Calculated properties

tetragonal Pd$_{2}$ZnIn (P4/mmm) by r2SCAN+D3(BJ) -> density of states within about 0.4 eV of the Fermi level 0.364 states/eV per atom
In4P3As (P3m1) by WC -> theoretical gap between filled and empty levels 0.151 eV
monoclinic Sc$_{2}$HfSiO$_{7}$ (Cm), neutral O vacancy (VO) (site 2 of 5), 44-atom supercell by HSE06 -> theoretical widest gap near the Fermi level 3.526 eV, theoretical gap between filled and empty levels 2.617 eV
Mg3ZnCd2Se3Te3 (Cm) by MS-B86bl -> theoretical band gap 1.6 eV
tetragonal Ni$_{2}$GaSi (P4/mmm), (110) facet, 7.9 Å thick film by r²SCAN -> surface energy 1.1 J/m²
monoclinic H$_{2}$CdO$_{2}$ (Cm), Ag on the Cd site (AgCd), 1-in-6 replacement by r2SCAN+D3(BJ)-ATM (remark: doubtful: it includes the strain energy of another functional's geometry) -> substitution energy 3.0 eV
ordered chalcopyrite zinc tin phosphide, Nb on the Sn site (NbSn), 1-in-8 replacement by PBEsol -> substitution energy 0.8 eV
monoclinic La$_{3}$Ru$_{2}$Cu$_{4}$ (C2/m) by MACE-MPA-0 (machine-learned potential) -> energy of formation -0.1 eV per atom
rhombohedral ordered Cs$_{1.5}$Na$_{1.5}$As (R-3m), neutral Na vacancy (VNa), 32-atom supercell by r2SCAN+D3(BJ) -> net spin moment of the cell 1 μB, largest spin moment on one atom 0.271 μB
CaIrIn2 (Cmcm), (010) surface, 10.4 Å film by PBEsol -> work function 2.8 eV
tetragonal YScInN$_{3}$ (P4/nmm) by r²SCAN -> lattice constant a 3.336 Å, lattice constant c 13.99 Å
Hf2TiN (Immm), (010) surface, 6.1 Å film by r²SCAN -> work function 3.4 eV
rhombohedral SrLaTeSe (R3m), (11-20) facet, 8.8 Å thick film by r²SCAN -> work function 2.5 eV
orthorhombic MgRuGa (Amm2) by r2SCAN+SOC -> density of states within about 0.2 eV of the Fermi level 0.347 states/eV per atom
Fe3Sn4 (C2/m), neutral Sn interstitial, 28-atom cell, Fe-rich by r²SCAN (remark: doubtful: it includes the strain energy of another functional's geometry) -> defect formation energy 2.8 eV
orthorhombic ZrAuGaSn (Pmmm), neutral Ga-on-Au antisite (GaAu), 32-atom supercell by r²SCAN -> mean outward shift of the defect site's first shell of neighbours -0.007 Å, largest shift of a host atom 0.150 Å